Relaxed structures from a DFT study of C on P's site next to S on P's site in InP (F-43m)

They can include metastable forms and reference structures, such as a clean host or a free molecule. Learned potentials proposed many of the starting structures, and made any amorphous part.

A periodic cell (CIn128P126S), relaxed in HSE06:
256
Lattice="-11.8044 11.8044 11.8044 11.8044 -11.8044 11.8044 11.8044 11.8044 -11.8044" pbc="T T T"
In 11.804 8.852 -8.854
P 13.282 7.383 -7.372
P 10.328 10.327 -7.377
In 11.804 5.901 -5.903
In 17.704 5.9 -5.901
In 8.852 8.849 -5.906
In 8.852 14.752 -5.897
P 13.279 4.424 -4.426
P 10.328 7.378 -4.428
P 7.374 10.324 -4.432
In 8.843 5.9 -2.964
In 14.755 5.902 -2.951
In 5.897 8.85 -2.959
In 11.805 8.858 -2.951
In 2.955 11.8 -2.956
In 8.853 11.803 -2.952
In 2.943 5.896 -2.941
In 5.909 14.755 -2.95
In 2.954 17.709 -2.95
P 4.428 4.424 -1.476
P 10.322 4.427 -1.482
P 16.239 4.424 -1.484
P 1.475 7.377 -1.468
P 7.372 7.377 -1.482
P 13.28 7.378 -1.476
P 4.427 10.325 -1.478
P 10.329 10.332 -1.475
P 7.383 13.281 -1.474
P 4.429 16.23 -1.476
In 2.953 2.946 0.002
In 8.853 2.949 -0.003
In 20.657 2.948 -0.002
In 14.757 2.953 -0.005
In -0.005 5.901 0.008
In 5.902 5.902 0.001
In 11.8 5.904 -0.005
In 2.954 8.855 0.007
In 8.852 8.858 -0.004
In -0.002 11.806 0.004
In 5.909 11.805 0
In 2.953 14.753 -0.002
P 1.475 -1.475 1.473
P 4.434 1.467 1.473
P 10.331 1.472 1.476
P 16.232 1.475 1.473
P 22.127 1.468 1.476
P 1.476 4.424 1.477
P 7.379 4.424 1.475
P 13.28 4.428 1.473
P 4.434 7.383 1.48
P 10.327 7.379 1.473
P 1.475 10.329 1.478
P 7.397 10.348 1.48
P 4.429 13.279 1.475
P 1.475 16.23 1.474
P -1.476 19.182 1.474
In 5.9 -2.951 2.949
In 8.851 -0.003 2.947
In 14.748 0.01 2.945
In 20.647 -0.013 2.949
In 11.799 2.959 2.95
In 11.81 8.86 2.943
In 8.896 11.843 2.938
In 5.91 14.761 2.945
In 2.95 0 2.951
In -0.004 2.946 2.953
In 5.902 2.948 2.951
In 17.707 2.952 2.951
In -2.951 5.901 2.954
In 2.954 5.903 2.953
In 8.853 5.905 2.95
In 14.759 5.904 2.952
In -0.002 8.853 2.955
In 5.916 8.866 2.951
In 2.954 11.805 2.953
In 0.001 14.751 2.953
In 2.95 17.708 2.953
P 4.427 -1.475 4.428
P 10.332 -1.481 4.439
P 16.22 -1.489 4.405
P 1.476 1.475 4.428
P 7.379 1.47 4.43
P 13.28 1.483 4.426
P 19.176 1.469 4.426
P -1.477 4.424 4.428
P 4.428 4.424 4.428
P 10.321 4.426 4.433
P 16.239 4.431 4.432
P -4.425 7.379 4.428
P 1.475 7.376 4.428
P 7.379 7.379 4.428
P 13.28 7.379 4.425
P -1.48 10.328 4.428
P 4.431 10.332 4.428
P 10.334 10.335 4.419
P 1.473 13.273 4.433
P 7.392 13.289 4.418
P -1.476 16.229 4.426
P 4.427 16.229 4.425
In 8.833 -2.952 5.902
In 2.948 -2.94 5.914
In 14.784 -2.931 5.923
In 0 0 5.907
In 5.893 0.006 5.91
In 11.802 0.017 5.901
In 17.701 -0.008 5.899
In 2.945 2.955 5.909
In 8.839 2.956 5.913
In 14.759 2.958 5.904
In -5.888 5.902 5.915
In 0.006 5.894 5.909
In 5.901 5.902 5.905
In 11.803 5.905 5.902
In -2.946 8.847 5.909
In 2.953 8.853 5.905
In 8.859 8.86 5.896
In -5.901 11.799 5.902
In 0 11.791 5.913
In 5.914 11.812 5.895
In -2.955 14.753 5.9
In 2.951 14.753 5.901
P 4.427 -4.425 7.379
P 10.333 -4.414 7.372
P 16.22 -4.448 7.364
P 1.481 -1.457 7.397
P 7.373 -1.472 7.381
P 13.265 -1.487 7.366
P -1.475 1.476 7.381
P 4.42 1.481 7.387
P 10.323 1.477 7.382
P 16.231 1.473 7.374
P -4.407 4.431 7.397
P 1.475 4.424 7.389
P 7.356 4.421 7.397
P 13.279 4.429 7.378
P -7.373 7.379 7.381
P -1.47 7.37 7.384
P 4.424 7.375 7.38
P 10.325 7.379 7.377
P -4.423 10.325 7.38
P 1.47 10.309 7.395
P 7.381 10.331 7.374
P -1.478 13.276 7.379
P 4.43 13.278 7.375
P -4.447 16.235 7.358
In 5.903 8.852 8.848
In 11.805 8.864 8.84
In 2.952 11.798 8.85
In 8.859 11.809 8.843
In -5.903 14.752 8.847
In 5.915 14.755 8.84
In 8.851 -5.906 8.85
In 11.802 -2.953 8.87
In 5.893 -2.944 8.859
In 2.94 0.039 8.892
In 8.842 0.007 8.86
In -0.005 2.947 8.874
In 5.862 2.962 8.892
In 11.803 2.955 8.855
In -2.908 5.888 8.892
In 2.956 5.901 8.871
In 8.846 5.902 8.854
In -5.89 8.846 8.861
In 0.011 8.811 8.886
In -2.945 11.794 8.858
In -0.002 14.751 8.854
P 10.331 -7.377 10.325
P 7.379 -4.424 10.324
P 4.42 -1.467 10.335
P 10.323 -1.472 10.331
P 7.367 1.481 10.335
P 13.279 1.469 10.323
P 10.325 4.427 10.33
P -4.412 7.369 10.338
P 7.369 7.376 10.333
P 13.278 7.383 10.322
P -7.374 10.326 10.327
P -1.467 10.316 10.335
P 4.425 10.323 10.329
P 10.326 10.33 10.325
P -4.425 13.276 10.326
P 1.477 13.274 10.331
P 7.38 13.277 10.325
P 1.485 1.526 10.38
P -1.42 4.44 10.383
P 4.368 4.409 10.382
P 1.459 7.318 10.376
In 5.902 -5.902 11.802
In 2.945 -2.944 11.809
In 8.839 -2.94 11.81
In -0.005 0.021 11.8
In 5.862 0.038 11.815
In -2.924 2.946 11.799
In 8.844 2.955 11.809
In -5.894 5.896 11.81
In 5.877 5.898 11.796
In 11.805 5.904 11.8
In -2.909 8.813 11.816
In 2.953 8.821 11.781
In -8.853 8.852 11.802
In 8.85 8.851 11.802
In -5.89 11.791 11.804
In 0.003 11.795 11.808
In 5.902 11.798 11.801
In 2.759 3.127 11.98
In 0.202 5.701 11.98
P 7.379 -7.378 13.278
P 4.428 -4.426 13.277
P 10.322 -4.421 13.28
P 1.475 -1.464 13.278
P 7.356 -1.456 13.275
P -1.42 1.53 13.293
P 4.368 1.528 13.263
P 10.325 1.477 13.28
P -4.412 4.424 13.278
C 1.471 4.419 13.273
P 7.362 4.427 13.28
P -1.412 7.304 13.267
P 4.368 7.332 13.297
P -7.378 7.376 13.278
P -4.405 10.306 13.275
P 1.492 10.31 13.281
P 7.358 10.309 13.284
In 2.831 5.637 14.49
In 0.202 3.126 14.554
In 8.852 5.892 14.745
In 5.878 8.807 14.743
In -0.054 8.878 14.708
In 5.901 -2.948 14.756
In 2.956 0.017 14.755
In 8.846 0.001 14.756
In 5.877 2.942 14.751
In -2.941 5.906 14.759
P 4.424 -1.474 16.228
P 1.459 1.522 16.171
P 7.369 1.48 16.229
P -1.412 4.414 16.157
P 4.368 4.443 16.185
S 1.475 7.343 16.196
P -4.43 7.374 16.228
P 7.377 7.371 16.224
In 2.953 -2.949 17.706
In 0.011 0.033 17.665
In 2.953 2.927 17.674
In -2.909 2.963 17.666
In -0.053 5.854 17.731
In 5.878 5.89 17.661
P 1.47 -1.459 19.162
P -1.467 1.481 19.169
P 4.425 1.475 19.177
P -4.405 4.422 19.159
P 1.492 4.428 19.164
In 0.003 2.954 20.649
In 2.952 -0.004 20.651
P 1.477 1.478 22.127
In -0.002 0.001 23.605

A periodic cell (CIn128P126S), relaxed in DD-r2SCAN (10.3% exact exchange):
256
Lattice="-11.784 11.784 11.784 11.784 -11.784 11.784 11.784 11.784 -11.784" pbc="T T T"
In 11.784 8.837 -8.838
P 13.258 7.371 -7.359
P 10.31 10.31 -7.364
In 11.784 5.891 -5.892
In 17.673 5.89 -5.891
In 8.837 8.834 -5.896
In 8.836 14.726 -5.886
P 13.256 4.416 -4.417
P 10.31 7.365 -4.42
P 7.36 10.306 -4.424
In 8.827 5.89 -2.959
In 5.886 8.835 -2.954
In 2.949 11.779 -2.951
In 2.938 5.886 -2.935
In 14.728 5.892 -2.945
In 11.784 8.843 -2.945
In 8.836 11.783 -2.946
In 5.898 14.73 -2.945
In 2.948 17.678 -2.944
P 4.42 4.416 -1.472
P 10.304 4.419 -1.479
P 16.21 4.417 -1.482
P 1.472 7.364 -1.465
P 7.358 7.364 -1.479
P 13.256 7.366 -1.473
P 4.419 10.308 -1.475
P 10.311 10.314 -1.472
P 7.369 13.258 -1.471
P 4.42 16.202 -1.473
In 2.948 2.941 0.003
In 8.837 2.944 -0.002
In 14.732 2.949 -0.005
In 20.621 2.944 -0.002
In -0.006 5.891 0.009
In 5.891 5.892 0.002
In 11.779 5.894 -0.004
In 2.949 8.84 0.008
In 8.836 8.843 -0.003
In -0.002 11.786 0.004
In 5.898 11.785 0
In 2.947 14.727 -0.002
P 1.472 -1.472 1.471
P 4.426 1.464 1.471
P 10.313 1.469 1.474
P 16.204 1.473 1.471
P 22.088 1.466 1.474
P 1.473 4.417 1.476
P 7.366 4.417 1.473
P 13.257 4.421 1.471
P 4.426 7.37 1.478
P 10.308 7.366 1.471
P 1.472 10.312 1.476
P 7.384 10.33 1.478
P 4.42 13.256 1.472
P 1.472 16.202 1.472
P -1.474 19.149 1.472
P 4.418 19.147 1.471
In 5.889 -2.945 2.944
In 2.944 0 2.947
In 8.836 -0.003 2.943
In 14.722 0.011 2.94
In 20.611 -0.013 2.945
In -0.005 2.941 2.948
In 5.892 2.943 2.947
In 17.676 2.948 2.947
In 11.778 2.954 2.945
In -2.947 5.892 2.949
In 2.949 5.893 2.949
In 8.837 5.895 2.946
In 14.733 5.894 2.948
In 11.789 8.844 2.938
In 5.905 8.851 2.946
In 2.948 11.785 2.949
In 8.88 11.822 2.933
In 0 14.726 2.949
In 5.899 14.735 2.94
In 2.944 17.678 2.948
In -0.003 8.838 2.95
P 4.419 -1.472 4.421
P 10.315 -1.479 4.432
P 16.191 -1.487 4.398
P 1.472 1.472 4.42
P 7.366 1.467 4.423
P 13.256 1.481 4.418
P 19.142 1.467 4.419
P -1.476 4.416 4.421
P 4.419 4.416 4.42
P 10.303 4.419 4.426
P 16.21 4.423 4.425
P -4.418 7.366 4.421
P 1.472 7.364 4.421
P 7.366 7.366 4.421
P 13.256 7.366 4.418
P -1.478 10.311 4.421
P 4.423 10.314 4.421
P 10.315 10.317 4.412
P 1.47 13.25 4.426
P 7.378 13.266 4.411
P -1.474 16.201 4.419
P 4.418 16.201 4.418
In 2.942 -2.934 5.904
In 8.817 -2.947 5.892
In 14.758 -2.926 5.913
In 0 0 5.898
In 5.882 0.006 5.9
In 11.781 0.017 5.891
In 17.67 -0.008 5.89
In 2.939 2.95 5.899
In 8.823 2.952 5.904
In 14.733 2.953 5.894
In -5.879 5.892 5.906
In 0.005 5.884 5.899
In 5.891 5.892 5.895
In 11.781 5.896 5.892
In -2.941 8.832 5.899
In 2.947 8.838 5.895
In 8.843 8.845 5.886
In -5.892 11.779 5.892
In 0 11.771 5.903
In 5.903 11.792 5.886
In -2.95 14.727 5.89
In 2.945 14.728 5.892
P -4.44 16.207 7.346
P 4.419 -4.418 7.367
P 10.315 -4.406 7.359
P 16.191 -4.44 7.352
P 1.478 -1.453 7.385
P 7.36 -1.47 7.369
P 13.241 -1.486 7.353
P -1.473 1.473 7.368
P 4.412 1.479 7.374
P 10.305 1.475 7.369
P 16.203 1.471 7.362
P -4.4 4.423 7.385
P 1.471 4.417 7.376
P 7.343 4.414 7.385
P 13.256 4.421 7.366
P -7.361 7.367 7.369
P -1.469 7.357 7.372
P 4.416 7.362 7.367
P 10.306 7.366 7.365
P -4.417 10.308 7.368
P 1.467 10.291 7.383
P 7.367 10.314 7.362
P -1.476 13.253 7.367
P 4.422 13.255 7.363
In 8.835 -5.896 8.835
In 5.882 -2.939 8.844
In 8.826 0.007 8.845
In 11.782 2.95 8.84
In 8.83 5.892 8.84
In -5.881 8.831 8.846
In 5.892 8.838 8.833
In 11.784 8.849 8.826
In -2.941 11.774 8.844
In 2.946 11.778 8.835
In 8.843 11.789 8.828
In -5.893 14.727 8.833
In -0.002 14.726 8.839
In 5.904 14.73 8.825
In 11.781 -2.948 8.855
In 2.934 0.039 8.878
In -0.006 2.942 8.859
In 5.851 2.957 8.877
In -2.904 5.879 8.877
In 2.95 5.891 8.856
In 0.011 8.796 8.871
P 10.313 -7.364 10.308
P 7.366 -4.416 10.306
P 4.412 -1.464 10.317
P 10.305 -1.469 10.313
P 7.354 1.479 10.317
P 13.255 1.467 10.305
P 10.307 4.42 10.313
P -4.406 7.356 10.321
P 7.355 7.363 10.316
P 13.254 7.371 10.304
P -7.362 10.308 10.31
P -1.465 10.298 10.318
P 4.417 10.306 10.311
P 10.308 10.313 10.308
P -4.418 13.254 10.309
P 1.474 13.251 10.314
P 7.366 13.254 10.308
P 1.482 1.524 10.363
P -1.419 4.432 10.365
P 4.36 4.402 10.364
P 1.455 7.306 10.358
In 5.892 -5.892 11.782
In 2.939 -2.939 11.789
In 8.823 -2.935 11.79
In -0.006 0.021 11.78
In 5.851 0.039 11.796
In -2.92 2.941 11.779
In 8.828 2.951 11.789
In -5.885 5.885 11.79
In 5.866 5.888 11.777
In 11.784 5.894 11.78
In -8.839 8.837 11.782
In -2.904 8.797 11.796
In 2.948 8.806 11.761
In 8.834 8.836 11.782
In -5.88 11.77 11.784
In 0.002 11.775 11.788
In 5.891 11.778 11.781
In 2.754 3.122 11.96
In 0.199 5.692 11.958
P 4.36 1.526 13.24
P -1.41 7.291 13.245
P 7.366 -7.365 13.255
P 4.42 -4.418 13.255
P 10.303 -4.413 13.257
P 1.471 -1.462 13.255
P 7.343 -1.453 13.252
P -1.419 1.527 13.271
P 10.307 1.474 13.258
P -4.406 4.417 13.255
C 1.467 4.412 13.251
P 7.349 4.42 13.258
P 4.359 7.32 13.275
P -4.397 10.287 13.253
P 1.49 10.293 13.259
P 7.344 10.291 13.261
In 0.199 3.12 14.53
In 2.824 5.63 14.468
In 5.891 -2.943 14.731
In 2.95 0.017 14.73
In 8.83 0.001 14.731
In 5.866 2.938 14.726
In -2.937 5.896 14.734
In 8.836 5.882 14.721
In 5.867 8.792 14.718
In -0.054 8.863 14.682
P 1.455 1.52 16.144
P -1.41 4.406 16.13
P 4.416 -1.471 16.201
P 7.355 1.478 16.202
P 4.359 4.437 16.158
S 1.473 7.329 16.167
P -4.423 7.361 16.2
P 7.364 7.358 16.197
In 0.011 0.033 17.635
In 2.948 2.922 17.644
In -2.904 2.958 17.636
In 5.867 5.88 17.631
In 2.947 -2.943 17.676
In -0.054 5.843 17.702
P 1.467 -1.456 19.13
P -1.465 1.479 19.137
P 4.417 1.473 19.145
P -4.397 4.414 19.126
P 1.49 4.42 19.131
In 2.946 -0.004 20.617
In 0.002 2.949 20.614
P 1.474 1.476 22.09
In -0.002 0.001 23.564

A periodic cell (CIn128P126S), relaxed in r2SCAN:
256
Lattice="-11.8135 11.8135 11.8135 11.8135 -11.8135 11.8135 11.8135 11.8135 -11.8135" pbc="T T T"
In 11.813 8.86 -8.861
P 13.291 7.389 -7.377
P 10.336 10.336 -7.383
In 11.813 5.906 -5.907
In 17.717 5.904 -5.905
In 8.859 8.856 -5.91
In 8.858 14.763 -5.901
P 13.289 4.427 -4.428
P 10.336 7.384 -4.431
P 7.379 10.332 -4.435
In 8.849 5.905 -2.966
In 14.765 5.907 -2.953
In 5.901 8.857 -2.961
In 11.813 8.865 -2.952
In 2.956 11.808 -2.958
In 8.859 11.813 -2.954
In 5.913 14.767 -2.952
In 2.955 17.723 -2.952
In 2.945 5.9 -2.942
P 4.431 4.427 -1.476
P 10.329 4.431 -1.483
P 16.251 4.428 -1.485
P 1.476 7.382 -1.468
P 7.377 7.383 -1.483
P 13.29 7.384 -1.477
P 4.43 10.333 -1.479
P 10.336 10.34 -1.476
P 7.387 13.292 -1.475
P 4.431 16.243 -1.477
In 2.955 2.948 0.003
In 8.859 2.951 -0.002
In 14.768 2.956 -0.005
In 20.673 2.951 -0.002
In -0.006 5.906 0.009
In 5.906 5.907 0.002
In 11.809 5.909 -0.004
In 2.956 8.862 0.008
In 8.858 8.865 -0.003
In -0.002 11.815 0.004
In 5.913 11.815 0
In 2.954 14.764 -0.002
P 1.476 -1.476 1.474
P 4.437 1.468 1.475
P 10.339 1.473 1.478
P 16.244 1.477 1.474
P 22.143 1.47 1.478
P 1.477 4.428 1.479
P 7.384 4.428 1.477
P 13.29 4.432 1.475
P 4.437 7.389 1.482
P 10.334 7.385 1.474
P 1.475 10.338 1.48
P 7.403 10.356 1.482
P 4.431 13.29 1.476
P 1.476 16.242 1.476
P -1.478 19.197 1.476
P 4.429 19.195 1.475
In 14.759 0.011 2.947
In 11.818 8.867 2.946
In 8.902 11.852 2.94
In 5.914 14.772 2.947
In 5.904 -2.952 2.951
In 2.952 0 2.954
In 8.858 -0.003 2.95
In 20.662 -0.013 2.952
In -0.005 2.948 2.956
In 5.907 2.95 2.954
In 11.807 2.961 2.953
In 17.72 2.955 2.954
In -2.954 5.906 2.957
In 2.956 5.908 2.956
In 8.859 5.91 2.953
In 14.77 5.909 2.955
In -0.002 8.86 2.957
In 5.92 8.873 2.954
In 2.955 11.815 2.956
In 0 14.763 2.956
In 2.952 17.722 2.956
P 4.429 -1.475 4.432
P 10.34 -1.483 4.443
P 16.232 -1.49 4.409
P 1.476 1.476 4.431
P 7.384 1.471 4.434
P 13.29 1.485 4.429
P 19.19 1.47 4.43
P -1.479 4.427 4.432
P 4.431 4.427 4.432
P 10.329 4.43 4.437
P 16.251 4.435 4.436
P -4.43 7.385 4.432
P 1.476 7.382 4.432
P 7.384 7.385 4.432
P 13.289 7.385 4.429
P -1.482 10.337 4.432
P 4.434 10.34 4.432
P 10.341 10.343 4.423
P 1.474 13.283 4.437
P 7.397 13.3 4.422
P -1.478 16.242 4.43
P 4.429 16.242 4.429
In 8.839 -2.954 5.907
In 2.949 -2.941 5.919
In 14.796 -2.933 5.928
In 0 0.001 5.912
In 5.897 0.006 5.915
In 11.81 0.017 5.906
In 17.714 -0.008 5.904
In 2.947 2.958 5.914
In 8.845 2.959 5.918
In 14.77 2.961 5.909
In -5.894 5.907 5.921
In 0.005 5.899 5.914
In 5.905 5.907 5.91
In 11.811 5.91 5.907
In -2.949 8.854 5.914
In 2.955 8.86 5.91
In 8.865 8.867 5.901
In -5.906 11.808 5.907
In 0 11.801 5.918
In 5.918 11.821 5.901
In -2.958 14.764 5.905
In 2.953 14.765 5.907
P 16.232 -4.452 7.37
P 4.429 -4.429 7.385
P 10.34 -4.417 7.378
P 1.481 -1.457 7.404
P 7.378 -1.473 7.387
P 13.274 -1.489 7.372
P -1.477 1.477 7.387
P 4.423 1.483 7.393
P 10.33 1.479 7.388
P 16.243 1.474 7.381
P -4.411 4.435 7.403
P 1.475 4.428 7.395
P 7.361 4.425 7.404
P 13.289 4.433 7.385
P -7.38 7.385 7.387
P -1.472 7.376 7.39
P 4.427 7.381 7.386
P 10.332 7.385 7.384
P -4.428 10.333 7.386
P 1.471 10.317 7.401
P 7.386 10.339 7.38
P -1.48 13.287 7.385
P 4.433 13.288 7.381
P -4.451 16.247 7.364
In 11.813 8.871 8.848
In 5.919 14.767 8.847
In 8.858 -5.911 8.857
In 11.81 -2.955 8.878
In 5.897 -2.946 8.867
In 2.941 0.039 8.9
In 8.848 0.007 8.867
In -0.006 2.949 8.882
In 5.865 2.965 8.899
In 11.811 2.957 8.862
In -2.911 5.893 8.899
In 2.958 5.906 8.878
In 8.852 5.907 8.862
In 0.011 8.819 8.894
In -5.896 8.854 8.868
In 5.907 8.86 8.855
In -2.948 11.804 8.866
In 2.953 11.808 8.857
In 8.865 11.819 8.851
In -5.908 14.764 8.855
In -0.003 14.763 8.862
P 10.339 -7.383 10.334
P 7.384 -4.427 10.332
P 4.423 -1.468 10.343
P 10.33 -1.473 10.339
P 7.372 1.483 10.343
P 13.289 1.47 10.331
P 10.332 4.431 10.339
P -4.417 7.375 10.347
P 7.373 7.381 10.342
P 13.287 7.39 10.33
P -7.381 10.334 10.335
P -1.469 10.324 10.343
P 4.428 10.332 10.337
P 10.334 10.338 10.334
P -4.429 13.287 10.335
P 1.477 13.284 10.34
P 7.385 13.288 10.334
P 1.486 1.528 10.389
P -1.422 4.444 10.391
P 4.371 4.413 10.391
P 1.459 7.324 10.384
In 5.907 -5.906 11.811
In 2.947 -2.947 11.819
In 8.845 -2.942 11.82
In -0.006 0.021 11.81
In 5.865 0.039 11.825
In -2.927 2.948 11.809
In 8.85 2.958 11.819
In -5.9 5.9 11.819
In 5.881 5.903 11.806
In 11.814 5.909 11.81
In -2.911 8.82 11.826
In 2.956 8.828 11.79
In -8.861 8.859 11.812
In 8.856 8.858 11.811
In -5.895 11.8 11.814
In 0.002 11.805 11.817
In 5.906 11.808 11.811
In 2.762 3.129 11.99
In 0.199 5.707 11.988
P 7.384 -7.384 13.289
P 4.431 -4.429 13.288
P 10.329 -4.424 13.291
P 1.475 -1.465 13.288
P 7.361 -1.457 13.286
P -1.422 1.531 13.304
P 4.371 1.53 13.273
P 10.332 1.478 13.291
P -4.416 4.428 13.288
C 1.47 4.423 13.283
P 7.367 4.43 13.291
P -1.414 7.309 13.277
P 4.37 7.338 13.309
P -4.409 10.313 13.286
P 1.494 10.318 13.292
P 7.363 10.317 13.294
In 2.83 5.644 14.505
In 0.199 3.127 14.567
In -0.054 8.885 14.718
In 5.906 -2.95 14.768
In 2.958 0.017 14.767
In 8.852 0.001 14.768
In 5.881 2.945 14.763
In -2.944 5.911 14.771
In 8.858 5.897 14.757
In 5.882 8.814 14.755
P 4.427 -1.475 16.241
P 1.459 1.524 16.184
P 7.373 1.481 16.242
P -1.414 4.417 16.169
P 4.37 4.448 16.198
S 1.477 7.346 16.207
P -4.434 7.38 16.241
P 7.383 7.377 16.237
In 2.955 -2.951 17.721
In 0.011 0.033 17.679
In 2.956 2.929 17.688
In -2.911 2.965 17.68
In -0.054 5.858 17.746
In 5.882 5.895 17.675
P 1.471 -1.46 19.177
P -1.469 1.483 19.185
P 4.428 1.477 19.193
P -4.409 4.425 19.174
P 1.494 4.431 19.179
In 2.953 -0.004 20.668
In 0.002 2.957 20.665
P 1.477 1.479 22.145
In -0.003 0.001 23.623
